Simulation summary

Calculations on the reaction Rh(cod)(Cp)* → Rh(cod)* + (Cp)* on Rh(111) precovered with 10.2 H per nm² (1.57 nm² cell, cod: 1,5-cyclooctadiene) with optB88-vdW//rev-vdW-DF2 (remark: the same calculation in rev-vdW-DF2 missed its lab check on clean surfaces' barriers; the clean surface's value is doubtful; the saddle is mainly another motion than the bond's breaking) yield a difference in gas-referenced transition-state energy between the covered and clean surfaces (covered − clean) of 0.47 eV.
Calculations on the reaction Ru(CH2CHCHCH2)(PhEt)* → Ru(CH2CHCHCH2)* + PhEt* on Ru(0001) precovered with 1.3 PhEt per nm² (1.59 nm² cell, PhEt: ethylbenzene) with r2SCAN+rVV10//rev-vdW-DF2 (remark: the same calculation in rev-vdW-DF2 missed its lab check on clean surfaces' barriers; the clean surface was searched harder than the layer; an earlier saddle may be higher) yield a difference in gas-referenced transition-state energy between the covered and clean surfaces (covered − clean) of 0.92 eV.
Calculations on the loss of one H atom from adsorbed HCOO to the Ir(111) surface, leaving CO2* and H*, at a fluorine precoverage of 13.6 atoms per nm² (cell cross-section 1.03 nm^2) with rev-vdW-DF2 (remark: this method missed its lab check on clean surfaces' barriers; the barrier may be too high, as the path starts above the reactants' lowest state; the saddle is mainly another motion than the bond's breaking; it binds differently on the clean surface) yield a difference in gas-referenced transition-state energy between the covered and clean surfaces (covered − clean) of 0.23 eV.
With r2SCAN+rVV10//rev-vdW-DF2, we obtain for the surface reaction MoO2Cl2(ads) + B(ads) → MoO2Cl(ads) + BCl(ads) on Mo(110) bearing 23.2 preadsorbed B per nm² (cell cross-section 1.12 nm^2) (remark: the same calculation in rev-vdW-DF2 missed its lab check on clean surfaces' barriers; the barrier may be far too high, as the path may not begin at the reactant's lowest pose; it binds differently on the clean surface) a difference in gas-referenced transition-state energy between the covered and clean surfaces (covered − clean) of 4.21 eV.
With rev-vdW-DF2, we obtain for the reaction MoCl5* + Si* → MoCl4* + SiCl* on Si-terminated tetragonal MoSi2(112) precovered with 16.9 Si per nm² (cell cross-section 1.24 nm^2) (remark: this method missed its lab check on clean surfaces' barriers; the layer has a lower arrangement that the search missed; the surface itself rearranges; the layer rearranges into a lower form than its reference) a difference in gas-referenced transition-state energy between the covered and clean surfaces (covered − clean) of 0.41 eV.
With optB88-vdW//rev-vdW-DF2, we obtain for the reaction Al(CH3)* → Al* + CH3* on Al/Sc-terminated Al3Sc(111) precovered with 9.5 C per nm² (cell cross-section 1.16 nm^2) (remark: the same calculation in rev-vdW-DF2 missed its lab check on clean surfaces' barriers; the layer has a lower arrangement that the search missed; the barrier may be far too high, as the path may not begin at the reactant's lowest pose; the surface itself rearranges; may include a further rebuilding of the surface; the top lies below the separated reactants or products) a difference in gas-referenced transition-state energy between the covered and clean surfaces (covered − clean) of -1.20 eV.
With r2SCAN+rVV10//rev-vdW-DF2, we obtain for Si2Cl6* → SiCl2SiCl3* + Cl* on Si-precovered Ni/Si-terminated NiSi(111) (2.6 Si/nm²) (cell cross-section 1.16 nm^2) (remark: the same calculation in rev-vdW-DF2 missed its lab check on clean surfaces' barriers; it binds differently on the clean surface) a difference in gas-referenced transition-state energy between the covered and clean surfaces (covered − clean) of 0.02 eV.
With optB88-vdW//rev-vdW-DF2, we obtain for CHCC* dissociation to CH* and C2* on the Si-terminated CoSi2(111) surface at a precoverage of 8.1 O nm⁻² (cell cross-section 1.12 nm^2) (remark: the same calculation in rev-vdW-DF2 missed its lab check on clean surfaces' barriers; the layer has a lower arrangement that the search missed; the barrier may be too high, as the path starts above the reactants' lowest state; the surface itself rearranges; counts from the reactant's rearranged layer; the top may be too high, as its layer is in a higher form than the reactant's; the search may have missed a lower arrangement of the layer; may include a further rebuilding of the surface) a difference in gas-referenced transition-state energy between the covered and clean surfaces (covered − clean) of -0.69 eV.
Calculations on the reaction AlH(CH3)2* → AlH(CH3)* + CH3* on Al/Ni-terminated NiAl(110) precovered with 8.5 CO per nm² (cell cross-section 0.94 nm^2) with rev-vdW-DF2 (remark: this method missed its lab check on clean surfaces' barriers; it binds differently on the clean surface) yield a difference in gas-referenced transition-state energy between the covered and clean surfaces (covered − clean) of 1.04 eV.
With RPBE//rev-vdW-DF2, we obtain for the reaction SiH3Cl* → SiH3* + Cl* on Si-terminated NiSi2(111) precovered with 3.3 (EtCp) per nm² (1.54 nm² cell) (remark: the layer has a lower arrangement that the search missed; the barrier may be too high, as the path starts above the reactants' lowest state; the surface itself rearranges; the search may have missed a lower arrangement of the layer; the clean surface's cell may differ in width) a difference in gas-referenced transition-state energy between the covered and clean surfaces (covered − clean) of 1.13 eV.